PBEsol on rescaled r2SCAN geometries gives Al2 Pt1 [Fm3̄m] (remark: not checked against measurements) a bulk ballistic conductance per area at 300 K (along [001]) of 0.922 ×10¹⁵ S/m².
rev-vdW-DF2 gives HCO adsorbed on Ir(211) precovered with 1.6 (MeCp) per nm² (1.82 nm² cell) (remark: this method missed its lab check on clean surfaces) a formation energy (against CH4(g), H2O(g) and H2(g)) of 0.64 eV.
PBEsol on HSE06 geometries predicts that the Ta–Al complex (Ta_Hf–Al_Zr) in Hf1 O4 Zr1 [Pc] (polar orthorhombic phase, Hf and Zr in alternate (001) planes, charge -1, spin 1/2, about C1 symmetry, nucleus: Ta with 7 O at 2.01 to 2.29 Å, part of the defect and with the most spin) (remark: transition-metal guests' couplings missed their lab check; much of the isotropic part may be the PAW potential's error; the PAW potential made test molecules' isotropic parts too large; the orbital term is left out, and may be large; the isotropic part lacks core polarization) has an isotropic ¹⁸¹Ta hyperfine coupling a of -264 MHz.
DFT (PBEsol) predicts that diffusion of the B interstitial or interstitialcy along the Σ5 (210)[001] symmetric tilt grain boundary in diamond-cubic Si (charge 0) (remark: not checked against measurements; a filled level lies in the conduction band, so the defect's own charge may not be the cell's) has a migration barrier (along [1-20]) of 1.11 eV, a migration barrier in the easiest direction minus the bulk's of 0.36 eV and a migration barrier in the easiest direction minus the bulk's, plus the segregation energy of -0.25 eV.
RPBE on rescaled PBEsol geometries gives the step edge parallel to [1̄21̄0] (vicinal tilt toward (0001)) between (101̄1) terraces of Co [P6₃/mmc] (unreconstructed, terrace ending in a close pair of planes, one layer high, from the vicinal (20-23) surface with terraces 10.0 Å wide, second lowest-energy edge termination in PBEsol, whose least coordinated atom is Co with 7 neighbours) (remark: such dipoles came out smaller than the few measured ones) a step dipole moment per period (positive if it lowers the work function) of 0.102 D.
PBEsol on r2SCAN+rVV10 geometries predicts that a freestanding Hf₀.₅Zr₀.₅O₂ membrane with (1̄11) faces and 6 cation layers, derived from the monoclinic P21/c polymorph (Hf and Zr in alternate planes, with 2 H2O taken up on each face, doped with 2 Gd for Hf and 1 O vacancy per 44 Å² cell, dopants in the outermost cation layer at the face with the higher vacuum level before doping) (remark: the same calculation in r2SCAN+rVV10 missed its lab check) has a segregation energy from the film's middle (negative if favorable) of -0.867 eV per Gd.
r2SCAN-D4//ωB97X-D3(BJ) predicts that the post-reaction complex of the gas-phase silylation Ta(N(CH₃)₂)5 + SiH₂Cl₂ → Ta(N(CH₃)₂)4(SiHCl₂) + HN(CH₃)₂ (singlet) (remark: not checked against measurements) has an enthalpy at 298 K relative to the separated reactants of -1.5 kJ/mol.
r2SCAN+rVV10 predicts that a C atom (in C5MoO5; bonded to O and Mo; one of 2 alike) of reacted Mo(CO)6 (split into C5MoO5 (on Ni) and CO (on Ni)) on bare Ni(111) (coverage 1.20 per nm²) (remark: other products may be lower) has a bond length C-O of 1.14 Å, a bond length C-Mo of 2.03 Å and a height above the adsorbate-free surface's top heavy atom of 3.9 Å.